In$_2$CoY (Cmcm, No. 63); r2SCAN; bulk modulus 76 GPa
PdCeSb$_2$ (P4/nmm, No. 129); r2SCAN; bulk modulus 61 GPa
Ba6Ru2ON6 (R-3); r2SCAN; bulk modulus 58 GPa
ZnPtNi$_4$ (Cmmm, No. 65); r2SCAN; bulk modulus 202 GPa
LuBa$_2$O$_4$ (I4/mmm, No. 139); r2SCAN; bulk modulus 97 GPa
Ir$_2$Ca$_2$Si$_2$B (C2/m, No. 12); r2SCAN; bulk modulus 102 GPa
CaGeSe$_2$ (P4/mmm, No. 123); r2SCAN; bulk modulus 57 GPa
Sn$_2$Hg$_3$Cs$_2$S$_8$ (P$\bar{1}$, No. 2); r²SCAN+rVV10; bulk modulus 21 GPa
Ag$_3$Y (Pmmn, No. 59); r2SCAN; bulk modulus 85 GPa
Ag$_2$VO$_6$As (P$\bar{1}$, No. 2); r2SCAN; bulk modulus 64 GPa
AlAu$_6$Ba (R$\bar{3}$m, No. 166); r2SCAN; bulk modulus 87 GPa
Y$_4$SiSe$_3$ (I4/mmm, No. 139); r2SCAN; bulk modulus 79 GPa